Within r2SCAN meta-GGA, tetragonal Ba$_2$RhAu$_3$In$_4$ (P$\bar{4}$m2) is found to have a 450 nm reflectance of 54 %, a 550 nm reflectance of 62 %, a 633 nm reflectance of 65 % and a 650 nm reflectance of 65 %.
hexagonal BaNbS$_3$ (P6$_3$/mmc) was studied in r2SCAN meta-GGA, where its 450 nm reflectance equals 29 %, its 550 nm reflectance equals 34 %, its 633 nm reflectance equals 32 % and its 650 nm reflectance equals 31 %.
Within r2SCAN meta-GGA, orthorhombic Zr$_6$TaIn$_5$ (Cmmm) is found to have a 450 nm reflectance of 50 %, a 550 nm reflectance of 52 %, a 633 nm reflectance of 52 % and a 650 nm reflectance of 52 %.
Within r2SCAN meta-GGA, tetragonal YZrAs (P4/nmm) is found to have a 450 nm reflectance of 40 %, a 550 nm reflectance of 39 %, a 633 nm reflectance of 40 % and a 650 nm reflectance of 42 %.
tetragonal magnesium germanide (Mg$_2$Ge) (P4/nmm) was studied in r2SCAN meta-GGA, where its 450 nm reflectance equals 64 %, its 550 nm reflectance equals 58 %, its 633 nm reflectance equals 53 % and its 650 nm reflectance equals 52 %.
hexagonal CaMg$_3$Ag$_2$ (P6/mmm) was studied in r2SCAN meta-GGA, where its 450 nm reflectance equals 71 %, its 550 nm reflectance equals 76 %, its 633 nm reflectance equals 76 % and its 650 nm reflectance equals 77 %.
cubic HfFeIrSn (F$\bar{4}$3m) was studied in r2SCAN meta-GGA, where its 450 nm reflectance equals 44 %, its 550 nm reflectance equals 39 %, its 633 nm reflectance equals 41 % and its 650 nm reflectance equals 42 %.
tetragonal La$_2$Ir$_4$ZnGe$_3$ (P$\bar{4}$m2) was studied in r2SCAN meta-GGA, where its 450 nm reflectance equals 46 %, its 550 nm reflectance equals 52 %, its 633 nm reflectance equals 52 % and its 650 nm reflectance equals 53 %.
rhombohedral AgSb$_3$ (R$\bar{3}$m) was studied in r2SCAN+rVV10, where its 450 nm reflectance equals 83 %, its 550 nm reflectance equals 82 %, its 633 nm reflectance equals 81 % and its 650 nm reflectance equals 81 %.
hexagonal CaLaPd$_4$Ga$_2$ (P$\bar{6}$m2) was studied in r2SCAN meta-GGA, where its 450 nm reflectance equals 42 %, its 550 nm reflectance equals 46 %, its 633 nm reflectance equals 60 % and its 650 nm reflectance equals 63 %.
Within r2SCAN meta-GGA, monoclinic Ba$_2$PdPtAu$_6$ (C2/m) is found to have a 450 nm reflectance of 52 %, a 550 nm reflectance of 50 %, a 633 nm reflectance of 48 % and a 650 nm reflectance of 49 %.
Within r2SCAN meta-GGA, CaMg2Zn9 (R-3m) is found to have a 450 nm reflectance of 74 %, a 550 nm reflectance of 73 %, a 633 nm reflectance of 69 % and a 650 nm reflectance of 68 %.